Computed values

Task: estimate the DFT-r2SCAN result for the B2 AlRu (110) surface (12.5-Å-thick slab) (remark: doubtful: it includes the strain energy of another functional's geometry).
Answer: surface energy σ 2.41 J m-2

Q: What does DFT-PBE give for the Al4CuTi (100) surface (space group #129) (4.0-Å-thick slab)?
A: The surface energy σ is 1.01 J m-2.

Task: estimate the MACE-MPA-0 (machine-learned potential) result for the HfTiCN (11-20) surface (space group #166) (7.8-Å-thick slab).
Answer: surface energy σ 2.88 J m-2

Q: What does DFT-PBEsol give for the (100) surface of In3P2As (space group I-4m2) (6.3 Å film)?
A: The surface energy σ is 0.69 J m-2.

Q: What does DFT-PBE give for the InCuSSe (11-20) surface (space group #156) (8.0-Å-thick slab) (remark: doubtful: it includes the strain energy of another functional's geometry)?
A: The surface energy σ is 0.21 J m-2.

Task: estimate the DFT-PBEsol result for the RuTiO4 (100) surface (space group #65) (6.5-Å-thick slab) (remark: doubtful: it includes the strain energy of another functional's geometry).
Answer: surface energy σ 0.98 J m-2

Task: estimate the DFT-r2SCAN result for the AgLiCl2 (11-20) surface (space group #160) (6.0-Å-thick slab) (remark: doubtful: it includes the strain energy of another functional's geometry).
Answer: surface energy σ 0.18 J m-2

Q: What does DFT-PBE give for the TaP (11-20) surface (space group #187) (9.9-Å-thick slab) (remark: doubtful: it includes the strain energy of another functional's geometry)?
A: The surface energy σ is 2.64 J m-2.

Q: What does MACE-MPA-0 (machine-learned potential) give for the In3PAsSb (010) surface (space group #8) (8.9-Å-thick slab)?
A: The surface energy σ is 0.43 J m-2.

Task: estimate the DFT-r2SCAN result for the L10 AlTi (101) surface (6.9-Å-thick slab).
Answer: surface energy σ 1.86 J m-2

Task: estimate the DFT-PBE result for the NiSi (100) surface (space group #59) (8.9-Å-thick slab) (remark: doubtful: it includes the strain energy of another functional's geometry).
Answer: surface energy σ 1.47 J m-2

Task: estimate the MACE-MPA-0 (machine-learned potential) result for the (001) surface of HfSnO4 (space group P2/c) (10.6 Å film).
Answer: surface energy σ 1.19 J m-2

Q: What does PBE+D4 give for the CuPt-ordered In2PAs (11-20) surface (8.4-Å-thick slab) (remark: doubtful: it includes the strain energy of another functional's geometry)?
A: The surface energy σ is 0.70 J m-2.

Task: estimate the DFT-r2SCAN result for a (110)-oriented surface of orthorhombic tridymite (SiO2) (space group #20) (4.4-Å-thick slab) (remark: doubtful: it includes the strain energy of another functional's geometry).
Answer: surface energy σ 0.66 J m-2
When SiO2 (phase not stated) is measured, the mean surface energy is 0.2577 J/m² (powder, filler surface in air, sum of dispersion and polar components, gravimetric wetting measurement).

Q: What does PET-OMat-S (machine-learned potential) give for the Al2AsSb (11-20) surface (space group #160) (10.6-Å-thick slab)?
A: The surface energy σ is 0.55 J m-2.

Q: What does DFT (LDA) give for the TiZrSi4 (010) surface (space group #38) (5.4-Å-thick slab) (remark: doubtful: it includes the strain energy of another functional's geometry)?
A: The surface energy σ is 2.33 J m-2.